When an O atom (bonded to 1 Ga and 3 Zn; 2.79 Å from the defect) at an O vacancy holding one H (charge +1; as H on metal; the missing O was bonded to 2 Ga and 1 Zn; nearest metals Ga at 1.8 Å, Ga at 2.0 Å, Zn at 2.7 Å, Zn at 2.9 Å and Zn at 3.2 Å) in amorphous InGaZnO4 (cooled at 3 K/ps) is calculated with r2SCAN (remark: such values missed their lab check; a learned potential made the glass), the quadrupole coupling C_Q of ¹⁷O is 2.54 MHz and the field-gradient asymmetry η is 0.67.